DFT results

PBEsol gives Sc2CuAuC (P4/mmm) (at 4 GPa) a density of electronic states g(E) within roughly 0.2 eV on either side of the Fermi level of 0.535 states/eV per atom.

r2SCAN gives TaRh₂ intermetallic (P6₃/mmc) a density of electronic states g(E) within roughly 0.2 eV on either side of the Fermi level of 0.827 states/eV per atom.

LDA predicts that NbWSSe₃ (P3m1) (under an applied pressure of 8 GPa) has a density of electronic states g(E) within roughly 0.2 eV on either side of the Fermi level of 0.460 states/eV per atom.

HSE12 gives aluminum germanide (Al₃Ge) (Pm3̄m) a density of electronic states g(E) within roughly 0.2 eV on either side of the Fermi level of 0.331 states/eV per atom.

PBEsol predicts that AgNi₅ intermetallic (Pmmm) (using the AgCu₅ cell parameters) has a density of electronic states g(E) within roughly 0.2 eV on either side of the Fermi level of 1.676 states/eV per atom, a spin polarisation in the vicinity of the Fermi level of -78.13 % and a maximum local spin moment of 0.692 μ_B.

HSE06 predicts that SrMn2Sb2 (P-3m1) (-1% biaxial strain in the (0001) plane) (remark: not the ground state; doubtful: it relaxed to a cell whose proportions differ from the given one's by over 8%) has a density of electronic states g(E) within roughly 0.2 eV on either side of the Fermi level of 0.036 states/eV per atom, a spin polarisation in the vicinity of the Fermi level of -49.76 %, a maximum local spin moment of 4.682 μ_B, an E(ε) − E(0) of 1.735 meV/atom and an average of the two in-plane principal stresses (tension taken as positive) of -0.969 GPa.

rVV10 gives ZrPtS₃Te (P3m1) a density of electronic states g(E) within roughly 0.2 eV on either side of the Fermi level of 0.215 states/eV per atom, a Hill-averaged shear modulus GH of 21.04 GPa, a VRH-averaged elastic modulus E of 53.85 GPa, an elastic tensor component C11 of 116.2 GPa, an elastic tensor component C12 of 35.06 GPa and an elastic tensor component C13 of 20.20 GPa.

r2SCAN predicts that Zr₃RhCu₂Al₃ intermetallic (P6̄2m) has a density of electronic states g(E) within roughly 0.2 eV on either side of the Fermi level of 0.693 states/eV per atom.